Simulation summary

At the DFT-r2SCAN level, La2SiO4(CN2) (space group P21/c) shows a density of 5.06 g/cm³, an energy above competing phases of -26 meV/atom and a cohesive energy of 6.72 eV/atom.
According to DFT-r2SCAN, Li3Hg (space group P6/mmm) has a largest atomic moment of 0.03 μB, a magnetisation of 0.03 T, a size of the spin polarisation at Fermi level of 20 % and a lead of parallel spins over the best other order of 3 meV per magnetic atom.
At the DFT-r2SCAN level, Mo2Tc3Ga3Ge7 (space group I4mm) shows a density of 9.10 g/cm³, an energy above competing phases of 27 meV/atom, a cohesive energy of 4.57 eV/atom and a states at Fermi level of 0.13 per eV per atom.
At the DFT-HSE06 level, Li9Ni2O4F5 (space group Immm) shows a calculated band gap of 4.0 eV.
At the DFT-PBE level, CrAlGe (space group Fdd2) shows a volume of 14 Å³/atom.
According to PBE0, MgSn(BO3)2 (space group R-3) has a magnetic moment of 0.0 μB/atom.
According to r²SCAN+U, NiRhCl6 (space group P312) has a magnetic moment of 0.1 μB/atom.
According to DFT-r2SCAN, Ba2MgF6 (space group I4/mmm) has an electronic permittivity by r2SCAN of 2.40.
At the DFT-r2SCAN level, Sc4ReRu6As6 (space group Im-3m) shows a shear modulus of 108 GPa and a Young's modulus of 272 GPa.
At the DFT-r2SCAN level, SrCu3O4 (space group P4/mmm) shows a formation energy of -1.3 eV/atom.
According to DFT-r2SCAN, BaPb4WO8 (space group P-4n2) has a density of 7.58 g/cm³, an energy above competing phases of 47 meV/atom and a cohesive energy of 5.04 eV/atom.
According to DFT-HSE06, Mn2Se2O7 (space group C2) has a magnetic moment of 0.0 μB/atom.
At the r²SCAN+rVV10 level, BaReO3Cl3 (space group Cc) shows a calculated band gap of 2.6 eV.
At the PBE+U level, Sr2FeIrO6 (space group C2/m) shows a formation energy of -2.1 eV/atom.
At the DFT-HSE06 level, CsAlSiS4 (space group I-4) shows a calculated band gap of 4.7 eV.
At the DFT-r2SCAN level, UIrZn (space group P-62m) shows a magnetic moment of 0.8 μB/atom.
At the r²SCAN+rVV10 level, cesium selenide (Cs2Se) (space group P-3m1) shows a volume of 46 Å³/atom.
According to DFT-PBE, Ce3Mn2Ta2O12 (space group P1) has a magnetic moment of 0.0 μB/atom.
According to DFT-r2SCAN, NaLiF2 (space group Fd-3m) has a magnetic moment of 0.0 μB/atom.
According to DFT-PBE, CaMgSc2O5 (space group Cmcm) has a density of 3.72 g/cm³, an energy above competing phases of 17 meV/atom and a cohesive energy of 6.24 eV/atom.
At the DFT-r2SCAN level, CoNiSiP (space group P4/nmm) shows a shear modulus of 110 GPa and a Young's modulus of 277 GPa.
At the DFT-PBE level, Rh5In6 (space group P4/mmm) shows a formation energy of -0.4 eV/atom.
According to DFT-HSE06, Pb2ThSi2O8 (space group P3) has a calculated band gap of 4.0 eV.
According to DFT-PBE, LiMn2F6 (space group P21/c) has a density of 3.56 g/cm³, a cohesive energy of 4.35 eV/atom and a states at Fermi level of 0.15 per eV per atom.